DFT results

We ran GGA-PBE on tantalum tungsten nitride (Ta2WN3) (P-62m, #189) and found that its density of states within about 0.2 eV of the Fermi energy is 0.498 states/eV per atom, its shear modulus (VRH average) is 136.4 GPa, its Hill-averaged Young's modulus is 357.5 GPa, its elastic stiffness coefficient c11 is 466.8 GPa, its elastic stiffness coefficient c12 is 255.8 GPa and its elastic stiffness coefficient c13 is 196.2 GPa.
We ran GGA-PBEsol on La2Ag4CdGa intermetallic (R-3m, #166) and found that its density of states within about 0.2 eV of the Fermi energy is 0.538 states/eV per atom.
When titanium oxide (Ti4O5) (I4/m, #87) (under an applied pressure of 6 GPa) is calculated with revPBE, the density of states within about 0.2 eV of the Fermi energy is 0.430 states/eV per atom.
When LaMnZn2 intermetallic (P4/mmm, #123) (-0.75% (001) biaxial strain) is calculated with GGA-PBEsol, the density of states within about 0.2 eV of the Fermi energy is 0.762 states/eV per atom, the Fermi velocity averaged over the Fermi surface is 3.800 10⁵ m/s, the spin polarization near the Fermi level is -11.53 %, the largest local magnetic moment (spin contribution) is 3.340 μB, the E_strain is 0.488 meV atom⁻¹ and the mean in-plane stress σ∥ (positive = tensile) is -0.518 GPa.
We ran DFT-LDA on Nb3V3Sn2 (R32) (-0.8% biaxial strain in the (0001) plane) and found that its density of states within about 0.2 eV of the Fermi energy is 1.421 states/eV per atom, its E_strain is 1.738 meV atom⁻¹ and its mean in-plane stress σ∥ (positive = tensile) is -1.609 GPa.
When Ag5CuSn2 intermetallic (Pmm2, #25) ([100] axis strained uniaxially by +0.75%) is calculated with GGA-PBE, the density of states within about 0.2 eV of the Fermi energy is 0.290 states/eV per atom, the E_strain is 0.671 meV atom⁻¹ and the uniaxial tensile stress (negative in compression) is 0.599 GPa.
When In2GaNAs2 (Imm2, #44) (+2.4% (010) biaxial strain) is calculated with r²SCAN, the density of states within about 0.2 eV of the Fermi energy is 0.077 states/eV per atom.
When a two-dimensional structure of cupric oxide (CuO) is calculated with DFT-LDA (remark: doubtful), the density of states within about 0.2 eV of the Fermi energy is 0.680 states/eV per atom.
When Pb2SbTaO6 (P4/mmm) is calculated with r²SCAN, the density of states within about 0.2 eV of the Fermi energy is 0.183 states/eV per atom.
We ran DFT-LDA on SbNbSe4 (Cmmm, #65) and found that its density of states within about 0.2 eV of the Fermi energy is 0.378 states/eV per atom.
We ran vdW-DF-cx on AlPN2 (P-6m2) and found that its density of states within about 0.2 eV of the Fermi energy is 0.379 states/eV per atom.
When Ba2ZrNbO6 (P4/mmm) is calculated with LAK, the density of states within about 0.2 eV of the Fermi energy is 0.272 states/eV per atom.
When Ag3Cu3Sn2 (R3m) is calculated with LAK, the density of states within about 0.2 eV of the Fermi energy is 0.220 states/eV per atom.
When RhCo3 (P21/m) (-4.5% biaxial strain in the (100) plane, other dimensions held) is calculated with DFT-LDA, the density of states within about 0.2 eV of the Fermi energy is 1.416 states/eV per atom, the spin polarization near the Fermi level is 16.75 %, the largest local magnetic moment (spin contribution) is 1.221 μB, the E_strain is 95.11 meV atom⁻¹ and the mean in-plane stress σ∥ (positive = tensile) is -34.75 GPa.
When MoAg (Cmmm) is calculated with AM05, the density of states within about 0.2 eV of the Fermi energy is 0.676 states/eV per atom and the Fermi velocity averaged over the Fermi surface is 5.638 10⁵ m/s.
When CrW2CN2 (Amm2, #38) ([100] axis strained uniaxially by -1%) is calculated with GGA-PBE, the density of states within about 0.2 eV of the Fermi energy is 0.499 states/eV per atom, the E_strain is 2.584 meV atom⁻¹ and the uniaxial tensile stress (negative in compression) is -8.584 GPa.
We ran GFN1-xTB (tight binding) on WS3 (Pm-3m) and found that its density of states within about 0.2 eV of the Fermi energy is 0.404 states/eV per atom, its Fermi velocity averaged over the Fermi surface is 2.758 10⁵ m/s and its relative energy vs. the P4/nmm polymorph is 24.24 meV atom⁻¹.
When AuAg3 intermetallic (Pmmn, #59) (+2.4% strain along [010], no Poisson relaxation) is calculated with GGA-PBE, the density of states within about 0.2 eV of the Fermi energy is 0.240 states/eV per atom.
We ran DFT-LDA on MoCoNi intermetallic (P3m1, #156) and found that its density of states within about 0.2 eV of the Fermi energy is 1.212 states/eV per atom, its Fermi velocity averaged over the Fermi surface is 2.876 10⁵ m/s, its spin polarization near the Fermi level is 1.90 % and its largest local magnetic moment (spin contribution) is 0.601 μB.
When SnNb2S6 (P-3m1) is calculated with rev-vdW-DF2, the density of states within about 0.2 eV of the Fermi energy is 0.494 states/eV per atom.
We ran DFT-LDA on zirconium niobium vanadium silicide (Zr2NbVSi4) (Pmmm, #47) and found that its density of states within about 0.2 eV of the Fermi energy is 0.639 states/eV per atom.
We ran GGA-PBEsol on AuS (P63mc) and found that its density of states within about 0.2 eV of the Fermi energy is 0.675 states/eV per atom and its Fermi velocity averaged over the Fermi surface is 4.739 10⁵ m/s.
We ran GGA-PBEsol on TaTi3Si4 (Pmmm) (-3% uniaxial strain along [001]) and found that its density of states within about 0.2 eV of the Fermi energy is 0.615 states/eV per atom, its E_strain is 6.423 meV atom⁻¹ and its uniaxial tensile stress (negative in compression) is -4.525 GPa.
We ran optB88-vdW on a two-dimensional structure of tungsten rhenium selenide (WReSe4) and found that its density of states within about 0.2 eV of the Fermi energy is 0.429 states/eV per atom.
When VBC (P-6m2, #187) (+1.2% (11-20) biaxial strain) is calculated with r²SCAN, the density of states within about 0.2 eV of the Fermi energy is 0.568 states/eV per atom and the Fermi velocity averaged over the Fermi surface is 4.268 10⁵ m/s.
We ran r2SCAN+rVV10 on CoNi2Al3 intermetallic (P4/mmm, #123) and found that its density of states within about 0.2 eV of the Fermi energy is 0.441 states/eV per atom.
We ran DFT-LDA on NaCl-type tin antimonide and found that its density of states within about 0.2 eV of the Fermi energy is 0.433 states/eV per atom and its Fermi velocity averaged over the Fermi surface is 13.79 10⁵ m/s.
When Hf4W2BN (P-3m1) is calculated with r²SCAN, the density of states within about 0.2 eV of the Fermi energy is 0.986 states/eV per atom.
When δ-tungsten mononitride (P-6m2, #187) is calculated with GGA-PBE, the density of states within about 0.2 eV of the Fermi energy is 0.513 states/eV per atom and the Fermi velocity averaged over the Fermi surface is 7.091 10⁵ m/s.
When YNbCS (R3m) (at 6 GPa) is calculated with GGA-PBEsol, the density of states within about 0.2 eV of the Fermi energy is 0.275 states/eV per atom and the Fermi velocity averaged over the Fermi surface is 3.670 10⁵ m/s.
When YPdCd intermetallic (F-43m, #216) is calculated with GGA-PBE (remark: doubtful), the density of states within about 0.2 eV of the Fermi energy is 0.583 states/eV per atom.
When ordered Si0.5Ge0.2Sn0.3 (R3m, #160) (under an applied pressure of 6 GPa) is calculated with GGA-PBEsol, the density of states within about 0.2 eV of the Fermi energy is 0.145 states/eV per atom.